Computed values

Compound	Space group	System	Functional	Mean lateral strain ε_lat [%]
2H-tungsten(IV) selenide	P6_3/mmc	-3.6% [0001] uniaxial strain	PBE+D3(BJ)	0.279
Ir2Pb2Tl	P-3m1	+1.2% [0001] uniaxial strain	PBEsol	-0.535
AsCdPSn	R3m	-2.4% [0001] uniaxial strain	PBEsol	0.673
As2In5P3	R3m	+1% [0001] uniaxial strain	PBEsol	-0.212
WMoTe4	P-6m2	-1.6% uniaxial strain along [1-100]	rVV10	0.368
KSScTe	R3m	+1.5% [11-20] uniaxial strain	PBE	-0.367
Al2Ga	P-3m1	+1.5% [0001] uniaxial strain	PBE	-0.170
1T-stannic selenide	P-3m1	+1% [1-100] uniaxial strain	PBE+D3(BJ)	-0.335
AlC4SiW6	P-6m2	+1% [1-100] uniaxial strain	PBEsol	-0.310
PbSi3C4	P3m1	+0.75% uniaxial strain along [11-20]	PBE	-0.118
thulium orthovanadate	I4_1/amd	+2% [110] uniaxial strain	PBE	-0.778
La2Lu2O9Y2	P3m1	+1.2% [0001] uniaxial strain	r2SCAN	-0.313